At the r²SCAN molecular dynamics level, the recoil ejection of Mg from the surface of hydroxylated MgO(111), with 13.1 bridging OH per nm² (kick along the outward normal to the Mg atom, which has 6 Mg-O bonds to the surface and lies 2.02 Å below the highest atom, 0.91 nm² cell at 0 K, one trajectory after a recoil of 22.13 eV) shows a force pulling the Mg back (at 33.73 fs) of 3.15 eV/Å, a force pulling the Mg back (at 40.17 fs) of 2.77 eV/Å, a force pulling the Mg back (at 48.38 fs) of 2.01 eV/Å, a force pulling the Mg back (at 55.83 fs) of 1.46 eV/Å, a force pulling the Mg back (at 66.33 fs) of 1.06 eV/Å and a force pulling the Mg back (at 75.33 fs) of 0.68 eV/Å.